compound, symmetry, system, method, work function [eV]
BaCu3AuTe2, P21/m, (103) face, DFT-r2SCAN, 3.76
Ir4ZnGa2Ge3, P21212, (102) face, DFT-r2SCAN, 4.47
gallium(I) sulfide (Ga2S), P63/mmc, (10-13) face, r²SCAN+rVV10, 4.45
Pd3S2, R32, (10-14) face, DFT-r2SCAN, 5.37
Mg4P6ON12, I-43m, (110) face, DFT-r2SCAN, 5.60
Ta4NbRe3, P4/mmm, (111) surface, DFT-PBEsol, 4.46
B2 CuBe, -, (110) face, DFT-PBEsol, 5.15
Sc4ZrAu5, C2/m, (530) surface, DFT-r2SCAN, 3.53